DFT results

Crystal  Space group  Functional  Remark  Result
Sc5NiIn4  P4/mmm  r2SCAN  -  volume dependence of the magnetic moment, ∂ln m/∂ln V 0.58; bulk modulus (K) 77.8 GPa
C40H24N2Ni2O10  P-1, no. 2  r2SCAN+rVV10 shifted to the HSE06 gap  -  long-wavelength refractive index 1.73; electronic contribution to the dielectric constant 2.98; refractive index at 589 nm 1.77; Δn(λ → ∞) 0.242; Δn(589 nm) 0.268; νd 22
W7Mo5  Cmmm  r2SCAN  -  ratio of absorption cross-section to particle volume for a small sphere suspended in water at wavelengths of 400 to 700 nm 9.6 μm²/μm³; ratio of absorption cross-section to particle volume for a small sphere suspended in water at wavelengths of 700 to 1350 nm 5.2 μm²/μm³
Li3DyBi2S6  C2/m, no. 12  r2SCAN  4f levels left out  calculated smallest direct gap 2.59 eV
BaCuPd2F8  P-1, no. 2  r2SCAN+U  -  net spin moment 0.00 Bohr magnetons per atom
K3Pu(PO4)2  P2_1/m, no. 11  r2SCAN+U  -  magnitude of the spin contribution to the plutonium magnetic moment in the presence of SOC 4.31 Bohr magnetons; net spin magnetic moment including spin–orbit interaction 4.86 μB per formula unit
PbCrO4  Pnma  r2SCAN  -  m*h,a 0.96 mₑ; m*h,b 8.3 mₑ; hole eff. mass (c direction) 9.8 mₑ
Ca6Sn2NCl  Fm-3m  r2SCAN+rVV10  -  electric field gradient (EFG) Vzz at calcium nuclei -3.81 ×10²¹ V/m²; EFG asymmetry parameter η at the Ca site 0.00; unsigned quadrupole coupling constant (QCC) of Ca 3.75 MHz; highest NQR transition frequency for Ca 0.805 MHz; electric field gradient (EFG) Vzz at tin nuclei 0.00 ×10²¹ V/m²; electric field gradient (EFG) Vzz at nitrogen nuclei 0.00 ×10²¹ V/m²
Zn8Ga2Al  C2/m, no. 12  r2SCAN  -  C44 21.7 GPa; C55 49.4 GPa; C66 8.7 GPa; C15 16.5 GPa; C25 -2.4 GPa; C35 9.3 GPa
YPdCuGe2  I-4m2  r2SCAN  -  V/N 17.5 A^3/atom
C10H13N5O4  P21  r2SCAN+rVV10  -  electron DOS effective mass 16 mₑ; effective density of states in the conduction band at 300 K 1.7e+21 per cm³; E_CB2 − E_CB1 0.00 eV; hole eff. mass 17 mₑ; DOS effective mass m*_DOS (holes) 14 mₑ; effective density of states in the valence band at 300 K 1.4e+21 per cm³
Sr2Pd6In  C2/m  r2SCAN  -  V/N 20.2 A^3/atom